Computed values

* Ta2GaC(0001) (P63/mmc) contact to MgS(100) (Fm-3m): r2SCAN+rVV10 with HSE06 band edges (remark: this method failed a lab check: a barrier's change between two metals on one substrate) n-SBH 0.59 eV, p-SBH 3.24 eV
* F-43m GaN(110) on P63/mmc InGaO3(10-12): r2SCAN+rVV10 with HSE06 band edges band offset VBM(GaN) − VBM(InGaO3) 1.45 eV, band offset CBM(GaN) − CBM(InGaO3) 1.16 eV
* I-42d CuInSe2(110) on I-42d CuGaSe2(110): r2SCAN+rVV10 with dielectric-dependent hybrid r2SCAN band edges (remark: this method missed its lab check) band offset CBM(CuInSe2) − CBM(CuGaSe2) -0.55 eV
* RhIn on H-terminated diamond(111): r²SCAN interfacial energy 0.08 J/m²
* VNi2 deposited on BP(001): r2SCAN with HSE06 band edges (remark: this method failed its lab check) n-SBH 1.12 eV, p-SBH 0.82 eV
* B incorporated on Ga or In sites at the In0.25Ga0.75As/GaAs(001) heterojunction interface, 1.56×10¹⁴ per cm²: HSE06 E(Ga site, bulk GaAs) − E(main interface site) 0.08 eV, energy relative to the main interface site (Ga site, third atomic layer of GaAs) 0.00 eV, E(Ga site, 2nd In0.25Ga0.75As atomic layer) − E(main interface site) 0.00 eV, E(In site, bulk In0.25Ga0.75As) − E(main interface site) -0.03 eV
* P4/nmm SnO(001) on P21/m TiS3(001): r2SCAN+rVV10 interfacial work of separation 0.28 J/m², shortest interatomic distance across the interface 3.71 angstrom, potential step due to the interface dipole -0.96 eV
* P63/mmc Nb4AlC3(0001) on I-42d CuGaTe2(103): r2SCAN+rVV10 with HSE06 band edges (remark: this method failed a lab check: a barrier's change between two metals on one substrate) n-SBH 0.87 eV, p-SBH 0.33 eV
* CoAl(110) on ZrO2(001) (tetragonal zirconia structure): r2SCAN+rVV10 with HSE06 band edges n-SBH 1.31 eV
* LaAlO3(110) (Pm-3m) (distorted by relaxation)/Pd(110) (Fm-3m) stack: r2SCAN+rVV10 (remark: this method missed its lab check) bulk static dielectric constant of the film material along the film normal 29.5, bulk ε_∞ of the film material along the surface normal 4.48
* Na on CdS(0001): r2SCAN with HSE06 band edges (remark: this method failed a lab check: a barrier's change between two contacts on one III–V crystal; this method failed a lab check: a barrier's change between two nitrides or other such compounds on Si or Ge) n-SBH -0.45 eV, p-SBH 2.61 eV
* Mg(0001)/B-terminated TiB2(0001) (aluminium diboride type) interface: r2SCAN+rVV10 interfacial work of separation 4.00 J/m², work of adhesion (lesser of the work of separation and twice the metal surface energy) 1.33 J/m², angle of contact 0 degrees, metal–substrate distance 1.75 angstrom
* Cr5B3(101) (I4/mcm)/Pt2B(10-10) (P63/mmc) stack: r2SCAN+rVV10 interfacial work of separation 4.49 J/m², shortest interatomic distance across the interface 1.85 angstrom, ΔΦ (Cr5B3 relative to Pt2B) -0.95 eV
* Sn(100)/ZrO2(210) (polar orthorhombic hafnia structure) interface: r2SCAN+rVV10 (remark: this method failed a lab check: a work of adhesion's change between two substrates) interfacial work of separation 0.72 J/m², work of adhesion (lesser of the work of separation and twice the metal surface energy) 0.72 J/m², angle of contact 78 degrees
* PdTe(10-10) (P63/mmc) contact to SrY2O4(001) (Pnma): r2SCAN+rVV10 with HSE06 band edges (remark: this method failed a lab check: a barrier's change between two metals on one substrate) n-SBH 2.73 eV, p-SBH 2.57 eV
* Ir(111)/GaTe monolayer: r2SCAN+rVV10 with HSE06 band edges (remark: this method failed a lab check: a barrier's change between two contacts, against spectra) n-SBH 0.818 eV, p-SBH 1.304 eV
* V deposited on BeTe(001): r²SCAN interfacial energy 1.01 J/m²
* TiAlN2(001) (P4/mmm) [rock salt (100)]/MoSe2(0001) (P63/mmc) stack: r2SCAN+rVV10 (remark: this method failed a lab check: work of separation) interfacial work of separation 1.16 J/m²
* Pb(001)/RuSi(110) (caesium chloride type) interface: r2SCAN+rVV10 interfacial work of separation 1.49 J/m², work of adhesion (lesser of the work of separation and twice the metal surface energy) 0.93 J/m², angle of contact 0 degrees, metal–substrate distance 2.61 angstrom
* LaTe on O-terminated diamond(001): r²SCAN interfacial energy -3.28 J/m²
* GaSb(100) (F-43m)/LiI(100) (Fm-3m) heterointerface: r2SCAN+rVV10 with HSE06 band edges band offset VBM(GaSb) − VBM(LiI) 2.29 eV, band offset CBM(GaSb) − CBM(LiI) -2.06 eV
* P6/mmm TaB2(0001) on R-3 In6WO12(0001): r2SCAN+rVV10 with HSE06 band edges (remark: this method failed a lab check: a barrier's change between two metals on one substrate) n-SBH 0.20 eV, p-SBH 3.52 eV
* Pd7Se2(10-1) (P21/c) contact to ZrO2(100) (P42/nmc): r2SCAN+rVV10 with HSE06 band edges (remark: this method failed a lab check: a barrier's change between two metals on one substrate) n-SBH 2.38 eV, p-SBH 3.31 eV
* CdSnP2(110) (I-42d)/AlGaAs2(112) (P-4m2) [zincblende (110)] heterointerface, fit 3: r2SCAN+rVV10 (remark: not checked against measurements) band offset VBM(CdSnP2) − VBM(AlGaAs2) -0.03 eV, band offset CBM(CdSnP2) − CBM(AlGaAs2) -0.57 eV
* MoP(0001) (P-6m2)/SnS2(0001) (P-3m1) stack: r2SCAN+rVV10 (remark: this method failed a lab check: work of separation) interfacial work of separation 3.28 J/m²
* ZrVSi deposited on GaN(000-1): r2SCAN with HSE06 band edges (remark: this method failed its lab check) n-SBH 0.74 eV, p-SBH 2.41 eV
* Y2C3(110) (I-43d)/V3Si(110) (Pm-3n) stack: r2SCAN+rVV10 interfacial work of separation 3.88 J/m², shortest interatomic distance across the interface 1.95 angstrom, ΔΦ (Y2C3 relative to V3Si) -1.12 eV
* Pd(001)/InTaO4(010) (wolframite type) interface: r2SCAN+rVV10 with HSE06 band edges n-SBH 2.32 eV
* AlAs0.375Sb0.625/AlSb on GaSb(110): HSE06 + spin-orbit coupling band offset CBM(AlSb) − CBM(AlAs0.375Sb0.625) 0.154 eV, band offset VBM(AlAs0.375Sb0.625) − VBM(AlSb) -0.167 eV, calculated energy gap of AlAs0.375Sb0.625 1.447 eV, calculated energy gap of AlSb 1.433 eV
* P63/mmc Co(10-10) on Pnma YCuS2(100): r2SCAN+rVV10 shortest interatomic distance across the interface 2.19 angstrom, potential step due to the interface dipole 0.24 eV
* F-43m GaN(110) on F-43m SiGe(110): r2SCAN+rVV10 with HSE06 band edges band offset VBM(GaN) − VBM(SiGe) -2.22 eV, band offset CBM(GaN) − CBM(SiGe) -0.23 eV
* K3AuO(110) (Pm-3m)/CdZnTe2(112) (P-4m2) [zincblende (110)] stack: r2SCAN+rVV10 interfacial work of separation 0.22 J/m², shortest interatomic distance across the interface 3.39 angstrom, potential step due to the interface dipole -1.81 eV